DFT results

r²SCAN predicts that SnCdLi$_2$Ge in Imma has a net spin moment of 0.00 Bohr magnetons per atom.
r²SCAN predicts that VCu$_2$O$_5$ in P$\bar{1}$ has a net spin moment of 0.25 Bohr magnetons per atom.
r2SCAN+U predicts that RuFe$_3$O$_6$ in Ia$\bar{3}$ has a ΔE$_f$ of -1.49 eV per atom.
r²SCAN predicts that triclinic ErFeZn₂ intermetallic in P1, triclinic has a ΔE$_f$ of -0.29 eV per atom.
r²SCAN gives Ga$_3$TiSi$_2$ in P4/mbm a net spin moment of 0.00 Bohr magnetons per atom.
r2SCAN+U gives MnLi$_2$GeO$_4$ in Pmn2$_1$ a net spin moment of 0.00 Bohr magnetons per atom.
r²SCAN predicts that ZrBaO$_2$ in P4$_2$/mmc has a ρ$_{calc}$ of 5.84 g/cm³, a signed distance to the hull of all other phases (positive above) of 157 meV atom⁻¹, an E$_{coh}$ of 6.19 eV per atom and an electronic density of states at the Fermi level N(E$_F$) of 0.29 per eV per atom.
HSEsol predicts that beta-lithium orthovanadate has a ΔE$_f$ of -2.48 eV per atom.
PET-MAD, anharmonic (SCPH), on a structure that the potential relaxed and DFT didn't gives silver indium sulfide in R$\bar{3}$m (temperature: 300) a lowest static phonon frequency in the supercell at 300 K (SCPH, machine-learned potential) of 24 cm-1, a static-limit frequency of the lowest-lying mode that doubles the unit cell, from SCPH at 300 K with a machine-learned force field of 24 cm-1, a static frequency of the lowest-lying zone-centre optic mode, provided it is polar, at 300 K by SCPH with a machine-learning interatomic potential of 59 cm-1, an anharmonicity measure σ including zero-point motion at 300 K from SCPH with a machine-learned potential of 0.35, a vibrational contribution to the free energy at 300 K by SCPH with a machine-learned force field (MLFF) of -37.2 meV atom⁻¹ and a dynamical stabilization temperature (SCPH, machine-learned potential) of 0.0 K.
r2SCAN+U predicts that CaCu2(BO3)2 in I-42m has a ρ$_{calc}$ of 3.77 g/cm³ and a signed distance to the hull of all other phases (positive above) of 48 meV atom⁻¹.
HSE06 predicts that Al$_2$MnSi in P4$_2$/mnm has a calculated minimum direct band gap of 1.13 eV.
r²SCAN predicts that a (001)-oriented tetragonal tungsten disilicide surface in I4/mmm has a surface energy γ of 2.68 J/m².
r²SCAN gives cubic Laves phase Co$_2$Zr a ρ$_{calc}$ of 8.29 g/cm³, an E$_{coh}$ of 5.26 eV per atom and an electronic density of states at the Fermi level N(E$_F$) of 0.626 per eV per atom. In the lab, it shows a density of 8.46 g/cm³.
r²SCAN gives WTiO$_4$ in P$\bar{1}$ (no spin) a modulus of rigidity of 96.5 GPa and an E of 254 GPa.
r2SCAN+rVV10 gives CuSc$_2$O$_6$Te in Pca2$_1$ a ρ$_{calc}$ of 5.10 g/cm³, a signed distance to the hull of all other phases (positive above) of 86 meV atom⁻¹ and an E$_{coh}$ of 5.62 eV per atom.
r²SCAN gives Ca$_2$Fe$_2$C$_5$O$_{15}$ in P1 a V/N of 11.2 Å3/atom.
r²SCAN predicts that PbBa$_4$C$_3$ in C2/m has a V/N of 32.7 Å3/atom.
r2SCAN+rVV10 gives KMoO$_6$P in Fddd a ρ$_{calc}$ of 3.34 g/cm³, a signed distance to the hull of all other phases (positive above) of -3 meV atom⁻¹ and an E$_{coh}$ of 5.41 eV per atom.
r2SCAN+U gives Ti$_{12}$Cs$_{23}$O$_{35}$ in P1 a modulus of rigidity of 12 GPa and an E of 31 GPa.
r²SCAN predicts that Mg5VO6 in C2/m has a modulus of rigidity of 129 GPa and an E of 308 GPa.
r²SCAN gives Mg$_6$As in R$\bar{3}$ a net spin moment of 0.00 Bohr magnetons per atom.
r2SCAN+rVV10 predicts that ordered Mg$_{0.25}$Hg$_{0.75}$O in P$\bar{1}$ has a V/N of 14.5 Å3/atom.
r²SCAN predicts that Li2CoPt6Ga3 in I4/mmm has a net spin moment of 0.20 Bohr magnetons per atom.
r²SCAN gives Sr$_3$O$_2$ in P2$_1$/c (remark: the magnetic order is undecided) a net spin moment of 0.02 Bohr magnetons per atom.
r2SCAN+U gives Fe$_2$Ni$_3$Mg$_6$O$_{12}$ in P$\bar{3}$m1 a modulus of rigidity of 104 GPa and an E of 260 GPa.
the learned potential PET-MAD, at its own relaxed structure and not DFT's predicts that Sr3RuSb3 in P-1 has a mean atomic volume of the MLFF-optimized structure of 35.88 Å3/atom, an E$_f$ (MLIP energies, MLIP-relaxed geometries) of -0.877 eV per atom and a machine-learned force field energy above the hull of competing phases at MLFF-optimised geometries of 132 meV atom⁻¹.
HSE06+D3 predicts that AgInO$_5$As in P$\bar{1}$ has a ΔE$_f$ of -1.07 eV per atom.
r²SCAN gives Ni3Si2 in Cmcm a net spin moment of 0.00 Bohr magnetons per atom.
r2SCAN+rVV10 predicts that Ta4SnAs5 in R-3m has a net spin moment of 0.00 Bohr magnetons per atom.
r²SCAN predicts that AgTmKO$_2$ in R3m has a ρ$_{calc}$ of 6.34 g/cm³, a signed distance to the hull of all other phases (positive above) of 312 meV atom⁻¹ and an electronic density of states at the Fermi level N(E$_F$) of 0.09 per eV per atom.
r²SCAN predicts that a (010)-oriented In$_3$Cd$_2$Pt$_2$ surface in Cmc2$_1$ has a work function φ of 4.15 eV.
r²SCAN predicts that GaV$_3$Hf$_2$ in P6$_3$/mmc has a modulus of rigidity of 53 GPa and an E of 139 GPa.